First-principles data

One Ar atom in vitreous As2Se3 (at one cell's bottleneck, in a ring of 6 As and 5 Se atoms, centred 2.1 Å from the nearest atom of the undisturbed glass, closest contact Ar to As 3.09 Å) was studied in r²SCAN+rVV10 (remark: not checked against measurements; a learned potential made the glass; the top is approximate, as no saddle converged), where its ZPE correction to the permeation barrier equals 0.02 eV.